Computed values

Formula & Space group & Case & Theory & Result \\
\hline
tetragonal CuBeGaSe$_3$ & #122 & temperature: 300 & Boltzmann equation in r²SCAN+rVV10 & average κ$_L$ at 300 K (BTE, r2SCAN) 10.10 W m⁻¹ K⁻¹; lattice thermal conductivity along the least conductive direction at 300 K (BTE, r2SCAN) 8.61 W m⁻¹ K⁻¹; κ$_L$,max/κ$_L$,min at 300 K (r2SCAN, BTE) 1.26; average phonon linewidth-to-frequency ratio at 300 K from the Boltzmann transport equation with r2SCAN 1.13 %; r2SCAN BTE coherent share of κ$_{lat}$ at 300 K 1.91 % \\
rhombohedral Bi$_4$Te$_5$S & #166 & temperature: 300 & Boltzmann equation in r²SCAN+rVV10 & average κ$_L$ at 300 K (BTE, r2SCAN) 1.54 W m⁻¹ K⁻¹; average phonon linewidth-to-frequency ratio at 300 K from the Boltzmann transport equation with r2SCAN 2.77 %; r2SCAN BTE coherent share of κ$_{lat}$ at 300 K 10.15 % \\
MgHfO3 & R-3 & temperature: 300 & Boltzmann equation in r²SCAN & average κ$_L$ at 300 K (BTE, r2SCAN) 9.37 W m⁻¹ K⁻¹; r2SCAN phonon thermal conductivity κ$_{ph}$ in the direction of poorest heat conduction at 300 K 9.30 W m⁻¹ K⁻¹; κ$_L$,max/κ$_L$,min at 300 K (r2SCAN, BTE) 1.02; average phonon linewidth-to-frequency ratio at 300 K from the Boltzmann transport equation with r2SCAN 1.70 %; r2SCAN BTE coherent share of κ$_{lat}$ at 300 K 3.00 % \\
β-Ca2SiO4 & P21/c & temperature: 300 & Boltzmann equation in r²SCAN & average κ$_L$ at 300 K (BTE, r2SCAN) 2.87 W m⁻¹ K⁻¹; r2SCAN phonon thermal conductivity κ$_{ph}$ in the direction of poorest heat conduction at 300 K 2.56 W m⁻¹ K⁻¹; κ$_L$,max/κ$_L$,min at 300 K (r2SCAN, BTE) 1.31; average phonon linewidth-to-frequency ratio at 300 K from the Boltzmann transport equation with r2SCAN 2.71 %; r2SCAN BTE coherent share of κ$_{lat}$ at 300 K 23.71 % \\